Calculated properties

Calculations on Y₄SrSe₅ (space group R3̄m) with r2SCAN yield a cell length a of 4.141 Å and a lattice parameter c of 50.56 Å.
Calculations on the (112̄0) surface of MoN₂ (space group P6̄m2) (thickness t = 5.8 Å) with r²SCAN+SOC yield a surface energy γ of 3.3 J/m2.
Calculations on the (010) surface of IrRuO₄ (space group Cmmm) (thickness t = 12.6 Å) with LDA yield a density of states N(E) averaged over approximately E_F ± 0.2 eV of 0.579 states/eV per atom.
Calculations on the neutral cadmium vacancy (VCd) in CdPbSe₂ (space group R3m) (vs. pure elements, 28 atoms/cell) with r²SCAN+rVV10+SOC (remark: doubtful) yield a defect formation energy of 3.0 eV.
Calculations on the neutral nitrogen vacancy (VN) (next to 3 In and 3 Sc) in In₂Sc₃YN₆ (space group P3̄m1) (vs. pure elements, 36 atoms/cell) with r²SCAN+D3(BJ)-ATM yield a defect formation energy of 2.7 eV.
With r2SCAN, we obtain for Ag₃CuPd₁₀Mo₂ (space group Amm2) a V/N of 15 A^3/atom.
With r2SCAN, we obtain for hafnium-site aluminum (AlHf) in hexagonal HfB₂ (12.5% Al substitution) a density of states N(E) averaged over approximately E_F ± 0.4 eV of 0.086 states/eV per atom.
With N12, we obtain for the (110) surface of Cu4Al (space group I4/m) (12.2 Å film) a work function φ of 3.9 eV.